Simulation summary

Within PET-OMat-S (machine-learned potential), Ti2ZrMoSeS7 (Cm) (remark: doubtful: it includes the strain energy of another functional's geometry) is found to have a Ti2ZrMoSe8–Ti2ZrMoS8 mixing energy (C2/m endmembers as reference) of -1.969 meV per atom.